Calculations on Li2Ga2GeS6 (Fdd2) with r2SCAN meta-GGA yield a crystal density of 2.89 g/cm^3, a decomposition energy (negative if stable) of 32 meV per atom and a crystal binding energy relative to isolated atoms of 3.70 eV atom⁻¹.
Calculations on HgZn3Se4 (I-42m) with r2SCAN+rVV10 yield a crystal density of 6.19 g/cm^3, a decomposition energy (negative if stable) of 13 meV per atom and a crystal binding energy relative to isolated atoms of 2.75 eV atom⁻¹.
Calculations on Ba24Sr11CrO36 (Pm) with r2SCAN0 yield a crystal density of 5.77 g/cm^3 and a decomposition energy (negative if stable) of 45 meV per atom.
Calculations on WRh4Zn3 (P4/mmm) with r2SCAN meta-GGA yield a crystal density of 11.98 g/cm^3, a decomposition energy (negative if stable) of 14 meV per atom, a crystal binding energy relative to isolated atoms of 4.68 eV atom⁻¹ and a Fermi-level density of states of 0.28 per eV per atom.
Calculations on Nb13V26C26O (R3) (spin polarisation off) with r2SCAN meta-GGA yield a crystal density of 6.49 g/cm^3, a crystal binding energy relative to isolated atoms of 6.75 eV atom⁻¹ and a Fermi-level density of states of 0.498 per eV per atom.
Calculations on KAg3Mn(CN)6 (P312) with r2SCAN meta-GGA yield a crystal density of 2.93 g/cm^3, a decomposition energy (negative if stable) of 298 meV per atom and a crystal binding energy relative to isolated atoms of 4.99 eV atom⁻¹.
With r2SCAN+rVV10, we obtain for Bi24TcAs7S48 (P1) a crystal density of 5.93 g/cm^3, a decomposition energy (negative if stable) of 58 meV per atom and a crystal binding energy relative to isolated atoms of 3.31 eV atom⁻¹.
Calculations on LaFe2Si2 (I4/mmm) with DFT (PBEsol) yield a crystal density of 6.48 g/cm^3, a decomposition energy (negative if stable) of -38 meV per atom and a Fermi-level density of states of 0.59 per eV per atom.
Calculations on CuNi3O6 (R3) with r2SCAN meta-GGA yield a crystal density of 6.18 g/cm^3, a decomposition energy (negative if stable) of 15 meV per atom, a crystal binding energy relative to isolated atoms of 4.45 eV atom⁻¹ and a Fermi-level density of states of 0.22 per eV per atom.
Calculations on AgZn4 (Immm) with r2SCAN meta-GGA yield a crystal density of 8.28 g/cm^3, a decomposition energy (negative if stable) of 39 meV per atom, a crystal binding energy relative to isolated atoms of 1.75 eV atom⁻¹ and a Fermi-level density of states of 0.25 per eV per atom.
With r2SCAN+rVV10, we obtain for Co2(HPO2S)(HPO3)·2H2O (Pca21) a crystal density of 2.71 g/cm^3, a decomposition energy (negative if stable) of 116 meV per atom and a crystal binding energy relative to isolated atoms of 4.26 eV atom⁻¹.
With r2SCAN meta-GGA, we obtain for FeCo5Ga4 (P4/mmm) a crystal density of 8.99 g/cm^3, a decomposition energy (negative if stable) of 14 meV per atom, a crystal binding energy relative to isolated atoms of 4.15 eV atom⁻¹ and a Fermi-level density of states of 0.26 per eV per atom.
With r2SCAN meta-GGA, we obtain for Hf2Ti3Sn5O15 (Pmm2) a crystal density of 6.55 g/cm^3, a decomposition energy (negative if stable) of 146 meV per atom and a crystal binding energy relative to isolated atoms of 5.95 eV atom⁻¹.
With r2SCAN meta-GGA, we obtain for Sc3TeSe (P21/m) a crystal density of 5.02 g/cm^3, a decomposition energy (negative if stable) of 90 meV per atom, a crystal binding energy relative to isolated atoms of 4.58 eV atom⁻¹ and a Fermi-level density of states of 0.60 per eV per atom.
Calculations on AgGaP2Se6 (Pbca) with r2SCAN+rVV10 yield a crystal density of 4.62 g/cm^3, a decomposition energy (negative if stable) of -15 meV per atom and a crystal binding energy relative to isolated atoms of 3.23 eV atom⁻¹. Experimentally, AgGaP2Se6 (β, trigonal) has a density of 5.05 g/cm³ (calculated from lattice parameters, X-ray density).
Calculations on Sr7MgZr8(BO3)16 (R-3) (no spin) with r2SCAN0 yield a crystal density of 4.06 g/cm^3.
With r2SCAN+rVV10, we obtain for NO3Br (P212121) a crystal density of 3.08 g/cm^3, a decomposition energy (negative if stable) of 37 meV per atom and a crystal binding energy relative to isolated atoms of 3.05 eV atom⁻¹.
Calculations on K3Ca2BiO6 (C2/m) with r2SCAN meta-GGA yield a crystal density of 4.42 g/cm^3, a decomposition energy (negative if stable) of -47 meV per atom and a crystal binding energy relative to isolated atoms of 4.25 eV atom⁻¹.
With r2SCAN meta-GGA, we obtain for Zr3TiC4 (Cmmm) a crystal density of 6.20 g/cm^3, a decomposition energy (negative if stable) of 56 meV per atom, a crystal binding energy relative to isolated atoms of 7.47 eV atom⁻¹ and a Fermi-level density of states of 0.13 per eV per atom.
Calculations on Zr4Cu3 (I4/mmm) with r2SCAN meta-GGA yield a crystal density of 7.23 g/cm^3, a decomposition energy (negative if stable) of 38 meV per atom, a crystal binding energy relative to isolated atoms of 5.03 eV atom⁻¹ and a Fermi-level density of states of 0.68 per eV per atom.
Calculations on CON6 (Pnma) with r2SCAN+rVV10 yield a crystal density of 1.82 g/cm^3, a decomposition energy (negative if stable) of 607 meV per atom and a crystal binding energy relative to isolated atoms of 4.60 eV atom⁻¹.
With r2SCAN meta-GGA, we obtain for Cs2GeSe3 (C2/m) a crystal density of 4.11 g/cm^3, a decomposition energy (negative if stable) of -32 meV per atom and a crystal binding energy relative to isolated atoms of 3.21 eV atom⁻¹. Experiment gives Cs2GeSe3 (monoclinic) a density of 4.232 g/cm³ (single crystal, calculated from X-ray cell).
With r2SCAN meta-GGA, we obtain for K3Pt7B2 (R-3m) a crystal density of 12.05 g/cm^3, a decomposition energy (negative if stable) of 3 meV per atom, a crystal binding energy relative to isolated atoms of 4.91 eV atom⁻¹ and a Fermi-level density of states of 0.36 per eV per atom.
Calculations on Pt2S3 (R-3m) with r2SCAN+rVV10 yield a crystal density of 8.97 g/cm^3, a decomposition energy (negative if stable) of 77 meV per atom, a crystal binding energy relative to isolated atoms of 4.69 eV atom⁻¹ and a Fermi-level density of states of 0.21 per eV per atom.
Calculations on NiC2O4 (P21/c) with r2SCAN+U yield a crystal density of 3.54 g/cm^3 and a decomposition energy (negative if stable) of 88 meV per atom.
With r2SCAN meta-GGA, we obtain for LiMgGa4 (P-3m1) a crystal density of 4.79 g/cm^3, a decomposition energy (negative if stable) of 108 meV per atom, a crystal binding energy relative to isolated atoms of 2.57 eV atom⁻¹ and a Fermi-level density of states of 0.33 per eV per atom.
Calculations on Al (P63/mmc) with r2SCAN meta-GGA yield a crystal density of 2.56 g/cm^3, a crystal binding energy relative to isolated atoms of 3.39 eV atom⁻¹ and a Fermi-level density of states of 0.391 per eV per atom. In the lab, Al (Fm-3m) shows a cohesive energy of 78 kcal/mol (298 K). In the lab, Al (fcc, Fm-3m) shows a density of 2.7 g/cm³.
Calculations on Ca2PdZn (R3m) with r2SCAN+rVV10 yield a crystal density of 3.71 g/cm^3, a decomposition energy (negative if stable) of 59 meV per atom, a crystal binding energy relative to isolated atoms of 3.08 eV atom⁻¹ and a Fermi-level density of states of 0.56 per eV per atom.
With r2SCAN meta-GGA, we obtain for La2ZnGaC2 (Cm) a crystal density of 5.92 g/cm^3, a crystal binding energy relative to isolated atoms of 5.03 eV atom⁻¹ and a Fermi-level density of states of 0.529 per eV per atom.
Calculations on Rh6TlSb4 (P-6m2) with r2SCAN meta-GGA yield a crystal density of 10.82 g/cm^3, a decomposition energy (negative if stable) of 52 meV per atom, a crystal binding energy relative to isolated atoms of 4.44 eV atom⁻¹ and a Fermi-level density of states of 0.45 per eV per atom.
Calculations on Ni16P32S (R3) (spin polarisation off) with r2SCAN meta-GGA yield a crystal density of 4.89 g/cm^3, a crystal binding energy relative to isolated atoms of 4.15 eV atom⁻¹ and a Fermi-level density of states of 0.242 per eV per atom.
With r2SCAN meta-GGA, we obtain for Sc2Zr2Co2In5 (P2/m) a crystal density of 7.16 g/cm^3, a decomposition energy (negative if stable) of 0 meV per atom, a crystal binding energy relative to isolated atoms of 4.14 eV atom⁻¹ and a Fermi-level density of states of 0.53 per eV per atom.